HSE06-D3(BJ)//r2SCAN+rVV10 with a ωB97M-V cluster correction gives the reaction N-H* + SiH(NMe2)3 → N-SiH(NMe2)2* + HNMe2 (first ligand exchange) on SiO2(101) (α-cristobalite, 4.9 NH2/nm²) (lateral cell size 1.63 nm²) (remark: r2SCAN+rVV10 missed its lab check on barriers; the surface is metastable, as it has a lower form) a reaction barrier with respect to the adsorbed initial state of 1.63 eV, a transition state energy ETS referenced to the non-interacting reactants of 0.73 eV, a reverse barrier height measured from the adsorbed product state of 1.66 eV and an effective activation barrier E_eff (maximum height of any state above any preceding state, desorption included) of 1.63 eV.